DFT results

HSE06 run on HfZrO4 (Pc), W on Hf's site next to a vacancy of Zr, polar orthorhombic phase, Hf and Zr in alternate (001) planes, charge -1, spin 1/2, about C1 symmetry, nucleus: W with 7 O at 1.82 to 2.38 Å, part of the defect, 4.86 Å from the atom with the most spin (remark: transition-metal guests' couplings missed their lab check; this charge is never the stable one; the PAW potential made test molecules' isotropic parts too large; the isotropic part lacks core polarization; in a test radical the isotropic part was over 25% off the all-electron value) finished: ¹⁸³W isotropic hyperfine coupling constant = -0.03 MHz